Simulation summary

the aqueous cleavage of the Si-N bond of Si(NH2)3-N(SiH3)2 (a cluster model of silicon nitride) by water (helped by H2SO4) (3 further explicit waters, etchant at 1 mol/L, its parts already together, associative path) was studied in r²SCAN-D4/SMD//B3LYP-D4 (remark: this method missed its lab check; the change with temperature is unreliable; probably overstates the barrier, as another protonated group would leave first; ωB97M-V's Si-N barriers are far below those from measured etch rates), where its log10 k (Eyring, per bond, k in s⁻¹, 80 °C, 1 M preassociated etchant) equals 0.8 and its log10 k (Eyring, per bond, k in s⁻¹, 160 °C, 1 M preassociated etchant) equals 3.0. Within PBE0-D3(BJ)/SMD//B3LYP-D4, the wet-etch reaction in which aqueous OH⁻ breaks the Ge-Ge bond of germanium modeled as a GeH2(GeH3)-GeH3 cluster (3 further explicit waters, etchant at 1 mol/L, direct path with no adduct) (remark: this method missed its lab check; the change with temperature is unreliable; ωB97M-V's barriers for Ge and SiGe are far above those from measured etch rates) is found to have a decadic logarithm of the Eyring–Polanyi rate per bond in s⁻¹ at 80 °C with etchant at 1 mol dm⁻³ of -4.4. Within LC-ωPBE-D3(BJ)/SMD//B3LYP-D4, the aqueous cleavage of the Si-O bond of SiF2-O in the ring SiF2O(SiH2O)4 (a cluster model of SiO2) by HF2⁻ (3 further explicit waters, etchant at 1 mol/L, associative path) (remark: this method missed its lab check; the change with temperature is unreliable) is found to have a decadic logarithm of the Eyring–Polanyi rate per bond in s⁻¹ at 80 °C with etchant at 1 mol dm⁻³ of 6.2. the Si-N bond-breaking reaction in wet etching of silicon nitride by aqueous HF plus H3O⁺ (cluster model Si(NH2)3-N(SiH3)2) (3 further explicit waters, etchant at 1 mol/L, its parts already together, associative path) was studied in DLPNO-CCSD(T)/CBS//B3LYP-D4 plus ωB97M-V/SMD solvation (remark: this method missed its lab check; the change with temperature is unreliable; probably overstates the barrier, as another protonated group would leave first; ωB97M-V's Si-N barriers are far below those from measured etch rates), where its log10 k (Eyring, per bond, k in s⁻¹, 80 °C, 1 M preassociated etchant) equals -0.5. Within ωB97M-V/C-PCM//B3LYP-D4, the oxidation of SiHF2–GeH3 (SiGe model cluster) at the Si–Ge bond by CH3COOOH(aq) (3 further explicit waters, etchant at 1 mol/L, multistep oxidation) (remark: this method missed its lab check; the change with temperature is unreliable; ωB97M-V's barriers for Ge and SiGe are far above those from measured etch rates) is found to have a decadic logarithm of the Eyring–Polanyi rate per bond in s⁻¹ at 80 °C with etchant at 1 mol dm⁻³ of 2.4. the aqueous cleavage of the Si-O bond of SiH-O at a corner of the cage Si4O6, whose other corners bear H (a cluster model of hydrogen silsesquioxane) by H3PO4 (3 further explicit waters, etchant at 1 mol/L, associative path) was studied in LC-ωPBE-D3(BJ)/SMD//B3LYP-D4 (remark: this method missed its lab check; the change with temperature is unreliable), where its decadic logarithm of the Eyring–Polanyi rate per bond in s⁻¹ at 80 °C with etchant at 1 mol dm⁻³ equals 5.5 and its decadic logarithm of the Eyring–Polanyi rate per bond in s⁻¹ at 160 °C with etchant at 1 mol dm⁻³ equals 4.9. splitting of Si(OSiH3)2(CH3)–OSiH3 (a cluster mimicking low-k organosilica) at the Si–O bond by HF2⁻ under aqueous conditions (3 further explicit waters, etchant at 1 mol/L, associative path) was studied in ωB97M-V/C-PCM//B3LYP-D4 (remark: this method missed its lab check; the change with temperature is unreliable), where its decadic logarithm of the Eyring–Polanyi rate per bond in s⁻¹ at 80 °C with etchant at 1 mol dm⁻³ equals 1.4. Within PBE0-D3(BJ)/SMD//B3LYP-D4, neutral aqueous hydrolysis of Hf(OH)3–OHf(OH)3 (a cluster mimicking HfO2) at the Hf–O bond (3 further explicit waters, in pure water, hydrolysis) (remark: this method missed its lab check; the change with temperature is unreliable; the metal has fewer neighbors than in many solids, so may react far more easily than its film; the metal may hold too few waters; ωB97M-V's barriers on metals are below measured ones; forms with a further bridge, which can be much lower, were left out) is found to have a log10(k_Eyring/s⁻¹) per bond at 80 °C in pure water of 3.9 and a log10(k_Eyring/s⁻¹) per bond at 160 °C in pure water of 5.4. Within PBE0-D3(BJ)/SMD//B3LYP-D4, the aqueous cleavage of the Si-Br bond of Si(SiH3)3-Br (a cluster model of silicon after a halogen's etch) by water (helped by HF) (3 further explicit waters, etchant at 1 mol/L, associative path) (remark: this method missed its lab check; the change with temperature is unreliable; rough, as its top isn't a saddle) is found to have a decadic logarithm of the Eyring–Polanyi rate per bond in s⁻¹ at 80 °C with etchant at 1 mol dm⁻³ of 5.1. Within r²SCAN-D4/SMD//B3LYP-D4, the cleavage of the Si–O bond by H3PO4 in water for the Si(OSiH3)2(OH)-OSiH3 cluster model of SiO2 (3 further explicit waters, etchant at 1 mol/L, associative path) (remark: this method missed its lab check; the change with temperature is unreliable) is found to have a decadic logarithm of the Eyring–Polanyi rate per bond in s⁻¹ at 80 °C with etchant at 1 mol dm⁻³ of 0.0 and a decadic logarithm of the Eyring–Polanyi rate per bond in s⁻¹ at 160 °C with etchant at 1 mol dm⁻³ of 0.3. Within LC-ωPBE-D3(BJ)/SMD//B3LYP-D4, the aqueous cleavage of the Si-O bond of Si(OH)3-OHf(OH)3 (a cluster model of a silicate of Hf) by F⁻ (3 further explicit waters, etchant at 1 mol/L, associative path) (remark: this method missed its lab check; the change with temperature is unreliable; the metal has fewer neighbors than in many solids, so may react far more easily than its film; the metal may hold too few waters; forms with a further bridge, which can be much lower, were left out) is found to have a decadic logarithm of the Eyring–Polanyi rate per bond in s⁻¹ at 80 °C with etchant at 1 mol dm⁻³ of 3.2. the aqueous-phase scission of the Si-O linkage by H3PO4 in the Si(CH3)(OH)2-OH cluster representing a low-κ SiCOH dielectric (3 further explicit waters, etchant at 1 mol/L, associative path) was studied in r²SCAN-D4/SMD//B3LYP-D4 (remark: this method missed its lab check; the change with temperature is unreliable), where its decadic logarithm of the Eyring–Polanyi rate per bond in s⁻¹ at 80 °C with etchant at 1 mol dm⁻³ equals 1.5 and its decadic logarithm of the Eyring–Polanyi rate per bond in s⁻¹ at 160 °C with etchant at 1 mol dm⁻³ equals 1.6.